Computed values

[HSE06+D3(BJ)] monoclinic TaNbCS₂ in C2/m, on the lattice of TaNbCSe2: N(E) within ~0.2 eV of EF = 0.232 states/eV per atom
[DFT (PBEsol)] monoclinic ordered AlP₀.₅Sb₀.₅ in C2/m, on the lattice of Ga2PSb: N(E) within ~0.2 eV of EF = 0.371 states/eV per atom, Fermi-surface average of vF = 8.804 10⁵ m/s